DFT results

W7Mo [R-3m, #166] | DFT-r2SCAN | highest lattice vibrational frequency: 254 cm-1 | average phonon frequency: 168 cm-1 | Debye temperature ΘD based on the mean phonon frequency ⟨ω⟩: 323 K | widest gap in the phonon density of states: 0 cm-1 | zero-point vibrational energy: 31.3 meV atom⁻¹ | isochoric specific heat capacity (298 K): 0.136 J/g·K
DyPtSi [Pnma] | DFT-r2SCAN | energy of the highest-frequency phonon mode: 42 meV
In7AlAs8 [F-43m, #216], Al 2p3/2 photoelectron line | DFT-HSE06 | BE relative to the VBM: 73.13 eV
SrZnO2 [P3121, #152], negative charge carriers (e⁻) | HSE06 with spin–orbit coupling | maximum S²σ/τ at room temperature: 2.5 ×10¹⁰ W/(m K² s) | maximum S²σ/τ at 600 K: 7.1 ×10¹⁰ W/(m K² s) | maximum S²σ/τ at 900 K: 13 ×10¹⁰ W/(m K² s)